Compound	Space group	Case	experiment	Functional	Remark	Result
orthorhombic NbWAl	Imma, orthorhombic	-	-	DFT-r2SCAN	-	intrinsic resistivity at 300 K 48.4 μΩ·cm
monoclinic PtAu5	C2/m, monoclinic	-	-	HSE12	-	calculated electronic band gap 0.00 eV
8H-carborundum	-	under biaxial strain of +0.5% in the (0001) plane	unstrained SiC (8H, P63mc): band gap = 2.86 eV (indirect, exciton gap)	GLLB-SC	-	calculated electronic band gap 3.04 eV
Cu2ZnTiS4	I-42m	-	-	AM05	doubtful	hole effective mass mh* harmonically averaged over directions 2.423 m0
Y2RuCoZn	Imm2	-	-	r²SCAN+rVV10	-	calculated electronic band gap 0.00 eV
cubic Ba2RuAlO6	Fm-3m, cubic	-	-	DFT-HSE06	not the ground state	unit cell dimension a 7.866 Å; D_calc 6.806 g/cm3; avg. NN distance rNN 2.129 Å; minimum first-shell coordination distance d_min of Ba 2.781 Å; maximum distance from Ba to its first-shell neighbors 2.781 Å
rhombohedral In3Al4P4As3	R3m, rhombohedral	-	-	DFT-PBEsol	-	atomic volume 23.5 A^3/atom
rhombohedral AuCNS	R3m, rhombohedral	-	-	MN12-L	-	calculated minimum direct energy gap 1.179 eV
Tl2PdHgI6	C2/m	-	-	DFT-r2SCAN	-	calculated electronic band gap 1.41 eV
YPdAuAg	I-4m2	-	-	r²SCAN+SOC	-	formation enthalpy -0.64 eV atom⁻¹
cubic PdCd	Pm-3m, cubic	-	-	TM	-	DOS within ~0.2 eV of EF 0.407 states/eV per atom
ScAgTe2	P-421m	-	-	evGW@r²SCAN	-	calculated electronic band gap 1.61 eV
monoclinic K2RbTlI4	P2/m, monoclinic	-	-	DFT-PBEsol	-	GH 5.97 GPa; VRH-averaged elastic modulus E 15.57 GPa; VRH Poisson's ratio 0.303; longitudinal sound velocity vl (polycrystalline) 2.257 km/s; polycrystalline transverse sound velocity 1.200 km/s
rhombohedral LiYS2	R-3m, rhombohedral	-	-	GLLB-SC	-	calculated minimum direct energy gap 4.701 eV
trigonal AuGaTe2	P3m1, trigonal	-	-	rVV10	-	DOS within ~0.2 eV of EF 0.660 states/eV per atom
monoclinic Bi2S2ICl	Pm, monoclinic	-	-	DFT (LDA)	-	maximum zone-centre vibrational frequency of the computational cell 257.1 cm⁻¹